Calculated properties

| Crystal | Symmetry | Functional | Mean distance from Pd to its 12 nearest neighbours [Å] | Mean distance from Ni to its 12 nearest neighbours [Å] |
|---|---|---|---|---|
| Ni5Pd3Ag2 | C2 | r2SCAN | 2.651 | 2.669 |